Calculated properties

In4PAsSb2 (Pmm2, #25)
functional: PET-OMat-S+D3(BJ) (machine-learned potential)
modulus of rigidity (Hill average): 21.89 GPa
aggregate Young's modulus Y (VRH): 57.17 GPa
isotropic Poisson ratio (VRH): 0.306
empirical-model Hv: 3.306 GPa
v_L (polycrystal): 3.794 km s⁻¹
polycrystalline transverse sound velocity: 2.007 km s⁻¹